DFT results

MoTiSTe3 [P3m1]; PBE+D3(BJ); volume 22.9 Å³/atom
ordered In0.25Ga0.25Al0.5N [I-4], +2.4% strain applied along the [100] axis; LDA; volume 11.6 Å³/atom
arsenenic acid (HAsO3) [R-3]; PBE+D3; volume 8.9 Å³/atom
molybdenum trisulphide (MoS3) [Imma]; PET-OMAD-S (machine-learned potential); volume 18.5 Å³/atom